Compound	Symmetry	Case	Functional	Result	observed
intermetallic YNbCoAu	Amm2, no. 38	-	rSCAN	average DOS within approximately ±0.2 eV of the Fermi level 0.471 states/eV per atom; ⟨vF⟩ 3.795 10⁵ m/s	-
TaVO5 (tantalum vanadium oxide)	P21/m, no. 11	-	DFT-PBEsol	computed Eg (direct) 1.717 eV	-
Sn3GeSi2N8	Pm, no. 6	under biaxial strain of +1% in the (100) plane	MACE-MPA-0 (machine-learned potential)	strain energy Es 1.807 meV/atom; avg. in-plane stress (+ = tension) 2.107 GPa	-
wurtzite AlN	P63mc	-2.4% uniaxial strain along [11-20], other dimensions held	PBE+D3(BJ)	computed Eg (direct) 4.575 eV	unstrained AlN (wurtzite, P63mc): band gap = 6.2 eV (300 K, direct)